SiH2(NEt2)2 adsorbed on amorphous HfO2 with 6.7 OH per nm², coverage 0.42 per nm², intact by r²SCAN+rVV10 (remark: one small patch, and a learned potential made the glass) => length of the shortest adsorbate-to-surface H-Hf bond 2.33 Å, shortest H···N hydrogen-bond distance (surface O-H donor) 2.30 Å, maximum change in Si–H bond length upon adsorption 0.017 Å, maximum change in Si–N bond length upon adsorption 0.016 Å, maximum change in C–N bond length upon adsorption 0.013 Å